Calculated properties

BaCaZr2O6 (Imm2) by DFT-PBE → mean atomic volume 14.3 Å^3/atom
CoAuAl3 (P3m1), +1% uniaxial deformation along [0001] by EAM (force field) → mean atomic volume 17.0 Å^3/atom